{"compound": "Ag4AlGa", "space_group": "Pm", "method": "PET-MAD-S 1.6 (machine-learned potential)", "E_mix (ref. Ag2Al and Ag2Ga, both Cmmm) [meV per atom]": 4.025}